Simulation summary

Crystal & Space group & Case & Method & Remark & Result \\
\hline
Janus PtSSe & P3m1 & ultrathin sheet, 2 layers & GGA-PBE & doubtful & ionization potential (IP) 5.52 eV \\
monoclinic V2MgO6 (010) surface & C2/m & 3.5 Å film & GGA-PBEsol & - & ionization potential (IP) 7.42 eV \\
monoclinic Hg2Cs4Te3S & Pm & - & PET-MAD-S 1.6 (machine-learned potential) & - & bulk modulus 12 GPa \\
orthorhombic PtCs2IBr3 & Amm2 & selenium substituting for iodine (Se_I), 1 in 4 & GGA-PBEsol & - & total spin magnetic moment of the cell 1 μB; highest spin moment of any atom 0.288 μB \\
monoclinic Al2GeSiO7 (010) surface & Cm & 11.8 Å film & SCAN & - & electron affinity χ 3.83 eV \\
rhombohedral ordered ZnS0.5Te0.5 (11-20) surface & R3m & 6.2 Å film & GGA-PBE & - & surface energy per unit area 0.24 J/m² \\
triclinic Al5GaP3Sb3 & P1 & neutral aluminum vacancy (V_Al) (site 3 of 5), 24-atom cell, from the pure elements & LDA & doubtful & ΔEf 1.78 eV \\
In2GaAlSb4 & P-4m2 & Si substituting for Ga, 1 in 4 & r²SCAN & - & lattice parameter a 4.512 Å; c-axis length 12.66 Å; mean dopant-site bond length (CN = 4) 2.654 Å; relative change in volume per atom 0.374 % \\
LaIrSi3 & I4mm & Pt substituting for Ir, 1 in 5 & LDA & - & D(E) averaged from about 0.4 eV below to about 0.4 eV above EF 0.332 states/eV per atom \\
L12 PtFe3 (111) surface & Pm-3m & 8.5 Å film & GGA-PBEsol & - & E_vac − EF 5.01 eV \\
Na4H3F & P4/mmm & (110) surface, 9.5 Å film & HSE06@PBE & - & electron affinity χ 0.78 eV \\
InGaAlAs3 & P3m1 & (11-20) surface, 8.3 Å film & r²SCAN & - & surface energy per unit area 0.65 J/m² \\
trigonal NbTaSeSTe2 & P3m1 & - & r2SCAN+D3(BJ) & - & lattice parameter a 3.534 Å; c-axis length 26.66 Å \\
orthorhombic TiHfGe2Si2 (110) surface & F222 & 10.7 Å film & GGA-PBEsol & - & surface energy per unit area 2.12 J/m² \\
tetragonal SnSi2CGe2 (100) surface & I-4m2 & 3.7 Å film & GGA-PBEsol & - & mean NN distance 2.159 Å; slab thickness between the outermost nuclei 4.038 Å; shortest interatomic distance 1.809 Å \\
triclinic MnSb2F12 & P-1 & ultrathin sheet, 1 layer & LAK & - & electron affinity χ 5.62 eV \\